Compound	Symmetry	Theory	Bulk modulus B$_0$ [GPa]	lab value
ordered SrNi$_2$Mg$_{2.5}$Zn$_{0.5}$	Cmmm, orthorhombic	DFT (PBEsol)	55	-
ordered BeHg$_{0.5}$Zn$_{1.5}$S$_3$	C2, monoclinic	PET-MAD-S 1.6+D3(BJ) (machine-learned potential)	79	-
Au2 Bi1 In2 Sn1	Cm, monoclinic	PET-MAD-S 1.6 (machine-learned potential)	63	-
VW2Ge3Si3	I4mm	MACE-MPA-0 (machine-learned potential)	188	-
Pt5In2Ga	Pbam	DFT (r2SCAN)	185	-
Pd2AgSn2	P-3m1	DFT (PBEsol)	113	-
Ge1 Hf1 O4	I4$_1$/amd, tetragonal	MACE-MPA-0+D3(BJ) (machine-learned potential)	210	Ge1 Hf1 O4 (I41/a): bulk modulus = 242 GPa
Co1 Fe5 Rh2	I4/mmm, tetragonal	PET-OMat-S (machine-learned potential)	185	-
Al1 Ga1 Mg1 Se2 Te2	C2, monoclinic	DFT (r2SCAN)	34	-
Lu1 Mg3 N3 O3 Sc2	C2/m, monoclinic	DFT (r2SCAN)	181	-
NaSr4B3N6	Im-3m	PET-OMAD-S (machine-learned potential)	73	-
Mo1 Pt1 Ti1 V1	F$\bar{4}$3m, cubic	PET-MAD-S 1.6 (machine-learned potential)	202	-
Ta5 Ti2	I4/mmm, tetragonal	SevenNet-l3i5 (machine-learned potential)	146	-
Al2 B3 N6 Sc1	Cm, monoclinic	DFT (PBEsol)	222	-
Mg3 Sn3 Ta1 Zn3 Zr2	P$\bar{1}$, triclinic	DFT (PBEsol)	93	-
Co5 Mn6 Ni1	Immm, orthorhombic	SevenNet-0 (machine-learned potential)	106	-
Gd2 O5 Zr1	Cmcm, orthorhombic	SevenNet-l3i5 (machine-learned potential)	134	-
TaNbNi2	Imma	hybrid DFT (HSE06)	220	-
In2 Sb1 Ti5	I4/mmm, tetragonal	PET-OMAD-S (machine-learned potential)	105	-
Be6 S5 Se1	P31m, trigonal	r2SCAN+D3(BJ)	42	-
NbMo3Se4Te4	P3m1	rVV10	44	-
ordered Cs$_{0.4}$Na$_{0.6}$Br	C2/m, monoclinic	PET-OMat-S+D3(BJ) (machine-learned potential)	16	-
Ag5 Au6 Ge1	C2/m, monoclinic	DFT (PBEsol)	142	-
LaYbS3	Cmcm	DFT (r2SCAN)	80	-
In1 Sb1 Se5 Sn2	Cmc2$_1$, orthorhombic	r2SCAN+rVV10	28	-
Bi3 Ga4 P1	P$\bar{4}$3m, cubic	DFT (r2SCAN)	50	-
Sr2RhAgN	P4/mmm	MACE-MPA-0 (machine-learned potential)	49	-
CuHg2GaTe4	I-42m	SevenNet-0 (machine-learned potential)	41	-
As1 C2 In1 V4	P$\bar{6}$m2, hexagonal	PET-OMat-S (machine-learned potential)	161	-
MoMnGaC	P-3m1	PET-OMat-S (machine-learned potential)	181	-
Mo4 Nb5 Ru1	P4/mmm, tetragonal	DFT (PBEsol)	236	-
Sb1 Sc1 Se3	P2$_1$/m, monoclinic	rVV10	35	-